Simulation summary

[r2SCAN ΔSCF on r2SCAN+rVV10 geometries] F-terminated m-HfO2(-111) (18.3 F nm⁻²), F atom (bonded to Xe, and to Hf of the surface) of intact adsorbed XeF2, coverage = 0.76/nm2 (remark: not checked against measurements; the surface is metastable, as it has a lower form; a bond of the surface opens): F 1s core-electron binding energy shift (ΔCEBE) relative to F bound to Xe in an isolated XeF2 molecule = 0.92 eV, F 1s BE shift, initial-state part (reference: F bonded to Xe in gas-phase XeF2) = 2.19 eV, F 1s core-level shift minus its initial-state part, relative to F bonded to Xe in gas-phase XeF2 = -1.27 eV